formula	space group	system	method	result
Al$_2$GaP$_2$Sb	No. 119	-	HSE06	calculated E$_g$ (direct) 1.825 eV
beta-TeO$_3$	-	+0.8% equibiaxial strain in (10$\bar{1}$0)	HSE06	calculated E$_g$ (direct) 2.809 eV
InCa$_2$PN$_4$	No. 31	-	HSE06	calculated E$_g$ (direct) 2.119 eV; harmonic mean of the directional hole effective masses 2.037 m_e
BiSbAlS$_4$Cl	No. 8	-	HSE06+D3(BJ)	calculated E$_g$ (direct) 2.171 eV; harmonic mean of the directional hole effective masses 0.647 m_e; G$_H$ 29.68 GPa; aggregate Young's modulus Y (VRH) 72.25 GPa; ν (Hill average) 0.217; polycrystalline longitudinal elastic wave velocity v$_l$ 3.969 km s⁻¹
CO$_2$	No. 5	-	DD-r2SCANH	calculated E$_g$ (direct) 12.66 eV
PbNb2O6	C2/m	-	PBEsol	calculated E$_g$ (direct) 2.688 eV
Ga$_3$PAsSb	No. 8	-	CAM-B3LYP	calculated E$_g$ (direct) 3.571 eV
Sn$_3$In$_3$Sr$_2$BaH$_3$	No. 146	-	PBEsol+D3(BJ)	calculated E$_g$ (direct) 0.712 eV